DFT results

Ir5CoAl4 in P4/mmm, (110) surface, 8.4 Å film / r2SCAN / DOS near E<sub>F</sub> (about ±0.2 eV): 0.481 states/eV per atom / spin polarization P close to the Fermi level: 5.84 % / largest local magnetic moment (spin contribution): 2.289 μ_B
Hf<sub>2</sub>CuIn(100) surface in I4/mmm, film thickness 6.6 Å / HSE06 / DOS near E<sub>F</sub> (about ±0.2 eV): 0.835 states/eV per atom
Mg4PdZn2 in R-3m / LDA / DOS near E<sub>F</sub> (about ±0.2 eV): 0.322 states/eV per atom
LaZnSi in I4<sub>1</sub>md / AM05 / DOS near E<sub>F</sub> (about ±0.2 eV): 0.732 states/eV per atom
MoCo<sub>2</sub>Al(110) surface in P4/mmm, film thickness 9.5 Å / HISS / DOS near E<sub>F</sub> (about ±0.2 eV): 0.431 states/eV per atom
Rh<sub>4</sub>CuAl<sub>5</sub>(110) surface in P4/mmm, film thickness 8.4 Å / r2SCAN / DOS near E<sub>F</sub> (about ±0.2 eV): 0.415 states/eV per atom
Ni3ZnAl2 in P4/mmm, (110) surface, 8.1 Å film / r2SCAN / DOS near E<sub>F</sub> (about ±0.2 eV): 0.462 states/eV per atom
AgAl in Fd-3m / HSE06 / DOS near E<sub>F</sub> (about ±0.2 eV): 0.254 states/eV per atom
BaIr<sub>2</sub>Sn<sub>2</sub>(100) surface in P4/nmm, film thickness 6.8 Å / HSE06 / DOS near E<sub>F</sub> (about ±0.2 eV): 0.365 states/eV per atom
hexagonal PdTe(10-10) surface, film thickness 14.4 Å / SOGGA / DOS near E<sub>F</sub> (about ±0.2 eV): 0.467 states/eV per atom
LaPt<sub>2</sub>PdSi<sub>2</sub>(10-10) surface in P-3m1, film thickness 10.9 Å / r²SCAN+SOC / DOS near E<sub>F</sub> (about ±0.2 eV): 0.457 states/eV per atom
CaAuBi<sub>2</sub> in I4/mmm / HSE06 / DOS near E<sub>F</sub> (about ±0.2 eV): 0.467 states/eV per atom
Li<sub>2</sub>MgIn(110) surface in Fm-3m, film thickness 11.7 Å / r²SCAN+SOC (remark: doubtful) / DOS near E<sub>F</sub> (about ±0.2 eV): 0.338 states/eV per atom
Sc<sub>8</sub>AgGa<sub>2</sub>(110) surface in C2/m, film thickness 13.3 Å / HSE12 / DOS near E<sub>F</sub> (about ±0.2 eV): 0.533 states/eV per atom
PtCu<sub>3</sub>(100) surface in I4/mmm, film thickness 5.6 Å / LDA / DOS near E<sub>F</sub> (about ±0.2 eV): 0.383 states/eV per atom
Co<sub>2</sub>Ni in I4/mmm / PBEsol / DOS near E<sub>F</sub> (about ±0.2 eV): 1.113 states/eV per atom / Fermi-surface average of v<sub>F</sub>: 3.101 10⁵ m/s / spin polarization P close to the Fermi level: -71.89 % / largest local magnetic moment (spin contribution): 1.655 μ_B